DFT results

With the study of a defect (r2SCAN, against HSE06's band edges), we obtain for the point defect Ruᵢ in beta-hafnium molybdate (C2/c) a ΔEf of the defect at midgap under optimal growth conditions for its formation of 0.35 eV and an E_f(Ru_i) at EF = E_VBM + Eg/2 with μ_Ru at its elemental value of -0.18 eV. With the study of a defect (r2SCAN+rVV10, against HSE06's band edges), we obtain for Sb on Te's site in Ga2AlTe3 (C2/m) a ΔEf of the defect at midgap under optimal growth conditions for its formation of 0.44 eV. With the study of a defect (r2SCAN+rVV10, against HSE06's band edges, with one trapped carrier's self-interaction removed), we obtain for the point defect As_Se in GaSeI (Pca2₁) a ΔEf of the defect at midgap under optimal growth conditions for its formation of 0.41 eV. Calculations on the point defect Li_Mg in chalcopyrite magnesium germanium phosphide with the study of a defect (r2SCAN, against HSE06's band edges, with one trapped carrier's self-interaction removed) yield a ΔEf of the defect at midgap under optimal growth conditions for its formation of 0.71 eV. Calculations on the point defect F_O in GaAl(BO₃)₂ (R-3) with the study of a defect (r2SCAN, against HSE06's band edges) yield a ΔEf of the defect at midgap under optimal growth conditions for its formation of 1.58 eV. With the study of a defect (r2SCAN, against HSE06's band edges, with one trapped carrier's self-interaction removed), we obtain for the point defect P_S in LiAgGaAlS₄ (I-4) a ΔEf of the defect at midgap under optimal growth conditions for its formation of 1.49 eV. With the study of a defect (r2SCAN, against HSE06's band edges), we obtain for the point defect Fᵢ in Al₂Si₂O₇ (P2₁/c) a ΔEf of the defect at midgap under optimal growth conditions for its formation of 3.10 eV and an E_f(F_i) at EF = E_VBM + Eg/2 with μ_F at its elemental value of -0.05 eV. Calculations on the point defect Fᵢ in B-type scandia with the study of a defect (r2SCAN, against HSE06's band edges) yield a ΔEf of the defect at midgap under optimal growth conditions for its formation of 1.55 eV and an E_f(F_i) at EF = E_VBM + Eg/2 with μ_F at its elemental value of -1.75 eV. Calculations on the point defect V_Te in Sr₉Bi₂Te₆ (P2₁/c) with the study of a defect (r2SCAN+rVV10, against HSE06's band edges) yield a ΔEf of the defect at midgap under optimal growth conditions for its formation of 0.47 eV. Calculations on the point defect Zn_Ga in Li₃Ag₂AuGa₄Al₂O₁₂ (C2/m) with the study of a defect (r2SCAN, against HSE06's band edges) yield a ΔEf of the defect at midgap under optimal growth conditions for its formation of -0.06 eV. With the study of a defect (r2SCAN, against HSE06's band edges, with one trapped carrier's self-interaction removed), we obtain for the point defect Hᵢ in RbKCu₂Te₂ (P-3m1) a ΔEf of the defect at midgap under optimal growth conditions for its formation of 1.26 eV. Calculations on interstitial H in Cs2TiI6 (Fm-3m) with the study of a defect (r2SCAN, against HSE06's band edges) yield a ΔEf of the defect at midgap under optimal growth conditions for its formation of 1.33 eV. With the study of a defect (r2SCAN, against HSE06's band edges), we obtain for the point defect Hᵢ in Mg₃₁Zn₈RuO₄₀ (Cmmm) a ΔEf of the defect at midgap under optimal growth conditions for its formation of 3.17 eV. With the study of a defect (r2SCAN, against HSE06's band edges), we obtain for the point defect Hᵢ in Al₄BiSb₃ (I-42m) a ΔEf of the defect at midgap under optimal growth conditions for its formation of 1.45 eV. Calculations on the point defect P_S in RbGaSi₂S₆ (P1) with the study of a defect (r2SCAN, against HSE06's band edges) yield a ΔEf of the defect at midgap under optimal growth conditions for its formation of 1.03 eV and an acceptor-related emission peak energy of 1.87 eV. Calculations on Sb on Te's site in MgTe (F-43m) with the study of a defect (r2SCAN+rVV10, against HSE06's band edges) yield a ΔEf of the defect at midgap under optimal growth conditions for its formation of 0.86 eV.